the reactant complex of the gas-phase oxidative addition Co(CO)3 + CH3CH2I → Co(C2H5)I(CO)3, doublet / ωB97M-V//ωB97X-D3(BJ) (remark: not checked against measurements) / enthalpy at 298 K relative to the separated reactants: -51.2 kJ/mol
pre-reactive complex in the gas-phase reaction of HCl with SiH(NH2)3 to give H2 and SiCl(NH2)3, singlet; second reactant: a molecular model of a hydride on nitride; surface modeled: silicon nitride / ωB97M-V//ωB97X-D3(BJ) (remark: not checked against measurements) / enthalpy at 298 K relative to the separated reactants: -29.7 kJ/mol
AlH(CH3)2···H2O2 precursor complex on the gas-phase protolysis pathway to Al(CH3)2(OOH) + H2, singlet / PW6B95-D3(BJ)//ωB97X-D3(BJ) (remark: not checked against measurements) / enthalpy at 298 K relative to the separated reactants: -72.9 kJ/mol
the product complex of the gas-phase reaction CH3CH2SH + SiF(OSiH3)3 → HF + Si(OSiH3)3(SCH2CH3), singlet; second reactant: a molecular model of a fluoride; surface modeled: silica / PBE0-D3(BJ)//ωB97X-D3(BJ) (remark: not checked against measurements) / enthalpy at 298 K relative to the separated reactants: 50.3 kJ/mol
Zn(C2H5)2···CH3OH precursor complex on the gas-phase protolysis pathway to Zn(C2H5)(CH3O) + C2H6, singlet / PW6B95-D3(BJ)//ωB97X-D3(BJ) (remark: not checked against measurements) / enthalpy at 298 K relative to the separated reactants: -26.8 kJ/mol
complex of Ta(C2H5)F4 with Zn(C2H5)F formed when TaF5 and Zn(C2H5)2 exchange ligands in the gas phase, singlet / PW6B95-D3(BJ)//ωB97X-D3(BJ) (remark: not checked against measurements) / enthalpy at 298 K relative to the separated reactants: -75.7 kJ/mol
reactant complex of the gas-phase reaction Al(CH3CH(CH3)O)(CH3)2 + SiH3NHSiH3 → Al(N(SiH3)2)(CH3)2 + CH3CH(CH3)OH, singlet; second reactant: a molecular model of an imide bridge; surface modeled: silicon nitride / ωB97M-V//ωB97X-D3(BJ) (remark: not checked against measurements) / enthalpy at 298 K relative to the separated reactants: -71.8 kJ/mol
HfI4···CH3OH precursor complex on the gas-phase protolysis pathway to Hf(CH3O)I3 + HI, singlet / PBE0-D3(BJ)//ωB97X-D3(BJ) (remark: not checked against measurements) / enthalpy at 298 K relative to the separated reactants: -70.3 kJ/mol